DFT results

Sb6STe8, neutral Sb-site vacancy (site 3 of 3) in a sheet, periodic cell with 30 atoms
functional: GGA-PBEsol
theoretical largest Eg near the Fermi energy: 0.722 eV
theoretical highest occupied to lowest unoccupied eigenvalue gap: 0.000 eV

Pd3Au8 (C2/m, No. 12)
functional: r2SCAN meta-GGA
density of states within about 0.4 eV of the Fermi energy: 0.295 states/eV per atom

Hf2AlN (R-3m), neutral Al interstitial, 28-atom cell, from the pure elements
functional: PET-OMAD-S (machine-learned potential)
formation energy: 1.94 eV

Ta5W4Zn (P4/mmm, No. 123), (101) surface, 9.5 Å slab
functional: HSE06 hybrid DFT
remark: doubtful: it includes the strain energy of another functional's geometry
E_surf: 3.44 J/m²

Mg2CdSe2Te (Cmc2_1, No. 36), (100) surface, 19.6 Å slab
functional: GGA-PBEsol
ionization energy: 5.89 eV

TaNb2C2 (R-3m, No. 166)
functional: HSEsol+SOC
theoretical band gap: 0.00 eV

Nb4NiInC2 (P-6m2, No. 187), (11-20) surface, 7.8 Å slab
functional: BLYP
density of states within about 0.2 eV of the Fermi energy: 0.579 states/eV per atom

Y8ZnAl2 (C2/m, No. 12), (100) surface, 8.8 Å slab
functional: MS-PBEl
remark: doubtful: it includes the strain energy of another functional's geometry
E_surf: 1.21 J/m²

Ba3O (Cmme, No. 67), (110) surface, 12.0 Å slab
functional: HSE06 hybrid DFT
remark: doubtful: it includes the strain energy of another functional's geometry
E_surf: 0.31 J/m²

In4GaBAs6 (P1, No. 1), Al substitutional on B, on 1 of 4 sublattice sites
functional: r²SCAN+D3(BJ)-ATM
remark: doubtful: it includes the strain energy of another functional's geometry
ΔE_sub: -2.89 eV

Ba6PtAs2 (P-1), Co substituting for Pt, 1 in 4
functional: HSE06 hybrid DFT
density of states within about 0.4 eV of the Fermi energy: 0.519 states/eV per atom

CaPd2Sn (P6_3/mmc, No. 194)
functional: v2-sregTM
density of states within about 0.4 eV of the Fermi energy: 0.506 states/eV per atom

VCoSi (R-3m, No. 166), (11-20) surface, 3.7 Å slab
functional: PBEsol+DMFT
remark: doubtful: the result may owe much to the strain of another method's geometry
largest long-lived d-shell local moment in the paramagnetic state: 0.711 μB
largest instantaneous d-shell magnetic moment: 2.113 μB
m*/m_band: 1.521

Sc4PS4 (I4/m, No. 87), (110) surface, 17.3 Å slab
functional: GGA-PBEsol
work function Φ: 3.81 eV

NaBe4As3 (R-3m, No. 166), neutral As-site vacancy (8-fold site), 32-atom supercell, referenced to the pure elements
functional: rSCAN
remark: doubtful: it includes the strain energy of another functional's geometry
formation energy: 2.93 eV

MgZn3SSe3 (Cm), (010) surface, 6.0 Å film
functional: HSE06 hybrid DFT
average distance from each atom to its closest neighbor: 2.374 angstrom
z_max − z_min of the slab's atomic positions: 4.350 angstrom
minimum atomic pair distance r_min: 2.256 angstrom

copper germanium sulfide (Cu2GeS3) (Imm2, No. 44)
functional: DFT-LDA
density of states within about 0.4 eV of the Fermi energy: 0.136 states/eV per atom

chalcopyrite CuAlS2 (I-42d), Mo substituting for Al, 1 in 8
functional: r2SCAN meta-GGA
ΔE_sub: 3.29 eV

RuIn2 (P4/mmm), Ag substituting for In, 1 in 16
functional: r²SCAN+SOC
ΔE_sub: 0.85 eV

barium chromate (BaCrO4) (I4_1/amd, No. 141), (100) surface, 3.9 Å slab
functional: HSE06 hybrid DFT
electron affinity (EA): 3.27 eV

Ga2Al2AsSb3 (Pm, No. 6), neutral Ga-site vacancy (site 2 of 4), 32-atom supercell, referenced to the pure elements
functional: r2SCAN meta-GGA
remark: doubtful
formation energy: 2.52 eV

InGa3Al4Se8 (P3m1, No. 156), Pb substitutional on Ga (site 3 of 3), on 1 of 9 sublattice sites
functional: r²SCAN+D3(BJ)
lattice parameter a: 3.804 angstrom
cell parameter along the c axis: 32.70 angstrom
average bond length at the dopant site (4 nearest neighbors): 2.792 angstrom
lattice volume change on a per-atom basis: 1.450 %

La3Si2C2 (I4/mmm), (100) surface, 7.6 Å film
functional: GGA-PBEsol
work function Φ: 3.09 eV

Ti5CrC2N4 (P1, No. 1), neutral C-site vacancy (next to 2 Cr and 4 Ti), periodic cell with 24 atoms
functional: r2SCAN meta-GGA
density of states within about 0.4 eV of the Fermi energy: 0.373 states/eV per atom
spin polarization near the Fermi level: -1.37 %
total spin magnetic moment of the cell: 4.422 μB
largest local spin magnetic moment μ_spin: 2.302 μB